First-principles data

Mg(BF4)I (No. 135)
functional: r²SCAN
density ρ: 3.26 g cm⁻³
energy above the convex hull of competing phases: 35 meV/atom
E_coh per atom: 4.62 eV/atom

Tm4SeS5 (No. 1)
functional: r²SCAN
density ρ: 5.95 g cm⁻³

Na3Sr3VAs4 (No. 186)
functional: r²SCAN
density ρ: 3.71 g cm⁻³
E_coh per atom: 3.21 eV/atom

Rb2MnGaO4 (I-4)
functional: PBE
density ρ: 4.48 g cm⁻³
E_coh per atom: 4.22 eV/atom

cesium cobalt trichloride (CsCoCl3) (No. 194)
functional: PBE
density ρ: 3.51 g cm⁻³
energy above the convex hull of competing phases: 3 meV/atom
E_coh per atom: 3.24 eV/atom
electronic DOS g(E_F): 0.46 per eV per atom

LuAlSe3 (P21/m)
functional: r²SCAN+rVV10
density ρ: 5.36 g cm⁻³
energy above the convex hull of competing phases: 44 meV/atom
E_coh per atom: 4.79 eV/atom

Hf2CS2 (No. 164)
functional: r²SCAN
density ρ: 7.72 g cm⁻³
energy above the convex hull of competing phases: 107 meV/atom
E_coh per atom: 6.66 eV/atom
electronic DOS g(E_F): 0.14 per eV per atom

NH4CoF3 (No. 140)
functional: r²SCAN+rVV10
density ρ: 3.27 g cm⁻³
energy above the convex hull of competing phases: -20 meV/atom
E_coh per atom: 3.83 eV/atom

K3SrTlSn3 (P-1)
functional: r²SCAN
density ρ: 4.21 g cm⁻³
energy above the convex hull of competing phases: 43 meV/atom
E_coh per atom: 2.42 eV/atom

Sc3RhPt2Al3 (P-62m)
functional: r²SCAN
density ρ: 7.55 g cm⁻³
energy above the convex hull of competing phases: 42 meV/atom
E_coh per atom: 5.52 eV/atom
electronic DOS g(E_F): 0.83 per eV per atom

alpha-gold monoselenide
functional: r²SCAN+rVV10
density ρ: 9.69 g cm⁻³
energy above the convex hull of competing phases: -51 meV/atom
E_coh per atom: 3.34 eV/atom

Fe8Co2Be5Si5 (I4/m)
functional: r²SCAN
density ρ: 6.41 g cm⁻³
energy above the convex hull of competing phases: 60 meV/atom
E_coh per atom: 4.69 eV/atom
electronic DOS g(E_F): 0.55 per eV per atom